Computed values

With r²SCAN+rVV10//rev-vdW-DF2, we obtain for the elementary step MoO$_2$I$_2$* + Si* → MoO$_2$I* + SiI* on Mo(111) (remark: the same calculation in rev-vdW-DF2 missed its lab check; a bond is so stretched that an adsorbate may be little more than its pieces; no saddle, and the path may rise further; a reactant or product has no intact minimum) an energy of the highest point on the proposed path relative to the reactants adsorbed separately of 1.45 eV.
With rev-vdW-DF2, we obtain for the elementary step HI(ads) + O(ads) → OH(ads) + I(ads) on Cu(111) (remark: this method missed its lab check; probably too high; no saddle, as the path falls straight to the products; the top lies below the separated reactants or products) an energy of the highest point on the proposed path relative to the reactants adsorbed separately of -0.10 eV.
With rev-vdW-DF2, we obtain for *Al(C2H5)3Cl + *RuCl3 → *Al(C2H5)2Cl + *Ru(C2H5)Cl3 on the mixed Al/Ru-terminated RuAl(110) surface (remark: this method missed its lab check; a bond is so stretched that an adsorbate may be little more than its pieces; the barrier may be far too high, as the path may not begin at the reactant's lowest pose; no saddle, as the path falls straight to the products) an energy of the highest point on the proposed path relative to the reactants adsorbed separately of 0.36 eV.
With optB88-vdW//rev-vdW-DF2, we obtain for the reaction HI* + O* → OH* + I* on Al-terminated D023-ZrAl3(110) (remark: the same calculation in rev-vdW-DF2 missed its lab check; no saddle was found on the path) an energy of the highest point on the proposed path relative to the reactants adsorbed separately of 0.09 eV.
With RPBE//rev-vdW-DF2, we obtain for the reaction TiBr* + H* → Ti* + HBr* on Si/Ti-terminated C54-TiSi2(131) (axes a < b < c) (remark: no saddle, and the path may rise further; the top lies below the separated reactants or products) an energy of the highest point on the proposed path relative to the reactants adsorbed separately of 1.97 eV.